| formula | case | functional | remark | result |
|---|---|---|---|---|
| clean Co(0001) surface | surface Co atom (bonded to 9 Co, and to 2 C of the adsorbate; 0.2 Å above the adsorbate-free surface's top heavy atom) beside intact adsorbed acetylacetone (enol), coverage 1.19 per nm² | r2SCAN ΔSCF on r2SCAN+rVV10 geometries | its lab check passed, but had no case like this; about the mean of a spin-split line | Co 2p3/2 binding energy shift relative to the substrate peak -0.06 eV; initial-state term of ΔE_B(Co 2p3/2) relative to the substrate line -0.24 eV; final-state (screening) contribution to the Co 2p3/2 binding energy shift from the substrate line 0.18 eV |
| clean CoSi2(111) surface with Si–Co–Si trilayer termination | surface Co atom (bonded to 7 Si, and to C of the adsorbate; 0.3 Å below the adsorbate-free surface's top heavy atom) beside reacted COS (split into CO (on Co) and S (on Co and Si)), coverage 0.91 per nm² | RPBE ΔSCF on r2SCAN+rVV10 geometries | its lab check passed, but had no case like this; other products may be lower | Co 2p3/2 binding energy shift relative to the substrate peak 0.53 eV |